Simulation summary

Crystal, Symmetry, Case, Functional, Remark, Result
Cd4Sn2S3Se3, "Cm, #8", on the lattice of Pb4Sn2S3Se3, PBEsol, -, average nearest-neighbor distance ⟨d_NN⟩ 2.662 Å; mean distance d_avg of the 6 nearest atoms from the Cd site 2.966 Å
PbCu2SiTe4, "I222, #23", on the lattice of BaCu2SiTe4, r2SCAN, -, 50th-percentile optical transition energy 2.914 eV
Pd7Pb, "Fm-3m, #225", at 4 GPa, LDA, -, density of states within about 0.2 eV of the Fermi energy 1.280 states/eV per atom
Ga4Al4P5As3, "Pmm2, #25", -, r2SCAN, doubtful, conduction-band effective mass 0.29 mₑ
CuBS2, "I-42d, #122", -0.8% biaxial strain in the (100) plane, PBEsol, -, hole effective mass (harmonic mean over directions) 0.594 mₑ; strain energy 1.097 meV atom⁻¹; average in-plane stress (σ_xx + σ_yy)/2 (tensile > 0) -1.471 GPa
KSnH, P21/m, -, PBEsol, -, B_0 16 GPa
TiAlRu, "Pmma, #51", -, HSE06, -, ΔE_f -0.57 eV atom⁻¹
LaLi3Al2, "P6/mmm, #191", +1% uniaxial strain along [11-20], r2SCAN, -, average lateral strain -1.493 %